Calculated properties

Ta2AsP (Imm2)
functional: PBEsol
remark: without LO-TO splitting
maximum zone-center phonon frequency (no LO-TO splitting): 385 1/cm

tetragonal Ba3Hf3Al2P2 (P-4m2)
functional: SevenNet-l3i5 (machine-learned potential)
remark: doubtful: it relaxed to a cell whose proportions differ from the given one's by over 8%; without LO-TO splitting
maximum zone-center phonon frequency (no LO-TO splitting): 308 1/cm

Ag9In2Sn (P2/m)
functional: MACE-MPA-0 (machine-learned potential)
remark: without LO-TO splitting
maximum zone-center phonon frequency (no LO-TO splitting): 128 1/cm

NbSe2 (niobium(IV) selenide), nanosheet, in-plane ε_xx = ε_yy = +1.2%
functional: PBE
remark: without LO-TO splitting
maximum zone-center phonon frequency (no LO-TO splitting): 275 1/cm

Pb3HfZr2S9 (Cmmm)
functional: PET-MAD-S 1.6 (machine-learned potential)
remark: without LO-TO splitting
maximum zone-center phonon frequency (no LO-TO splitting): 475 1/cm

orthorhombic RbYOS (Pmm2)
functional: MACE-MPA-0 (machine-learned potential)
remark: without LO-TO splitting
maximum zone-center phonon frequency (no LO-TO splitting): 399 1/cm

PdAl2Ge2 (P-3m1)
functional: PET-OMat-S (machine-learned potential)
remark: without LO-TO splitting
maximum zone-center phonon frequency (no LO-TO splitting): 264 1/cm

orthorhombic ordered In0.625Ga0.375 (Pmmm)
functional: PET-MAD-S 1.6 (machine-learned potential)
remark: without LO-TO splitting
maximum zone-center phonon frequency (no LO-TO splitting): 133 1/cm